| Formula | Symmetry | System | Method | Remark | Result |
|---|---|---|---|---|---|
| KCo2Zn9 | P6/mmm | - | MACE-MPA-0 (machine-learned potential) | - | elastic stiffness c44 26.13 GPa; Voigt-Reuss-Hill Poisson ratio ν_VRH 0.304; longitudinal wave velocity of the polycrystalline aggregate 3.223 km s⁻¹; transverse elastic wave velocity in the polycrystal 1.711 km s⁻¹; θD from elastic constants 216.7 K |
| As | - | sheet, +3% uniaxial strain in its plane, at right angles to a shortest lattice vector | LDA | - | strain energy per atom 1.439 meV/atom; uniaxial stress as force per unit width (positive for tension) 0.385 N/m; harmonic average of the effective mass of holes over crystal directions 0.070 m0 |
| Pb2HfNbO6 | P4/mmm | +1% uniaxial strain along [001], other dimensions held | PBE | - | density of states at the Fermi level 0.398 states/eV per atom |
| Te2P2O9 | Cc | +1% uniaxial strain along [100] | PBE | doubtful | average electron effective mass 2.22 m0 |